Simulation summary

At the TPSS level, monoclinic Al2SeSBrCl [Pm, no. 6] (superlattice with a 1 + 1 repeat) (remark: doubtful: it includes the strain energy of another functional's geometry) shows an E_f of -1.16 eV/atom.